First-principles data

The reaction O-H* + Ru(EtCp)2 → O-Ru(EtCp)* + EtCpH (Ru(EtCp)2 = bis(ethylcyclopentadienyl)ruthenium) at a full inhibitor layer of pivalic acid (bound by tBuCOOH + OH* → C5H9O2* + H2O; 2.8 per nm²) on amorphous SiO2 with 4.1 OH/nm² (surface cell area 1.45 nm²) was studied in r2SCAN+rVV10 (remark: one patch of a glass that a learned potential made; the slab has a lower form), where its H–C distance between the reacting atoms in the transition state equals 1.32 Å, its Ru–O distance between the reacting atoms in the transition state equals 2.31 Å, its O–H distance between the reacting atoms in the transition state equals 1.31 Å, its d(Ru–C)_TS, shortest of 5 reacting pairs equals 2.15 Å and its largest of 5 reacting Ru–C interatomic distances at the saddle point equals 2.89 Å.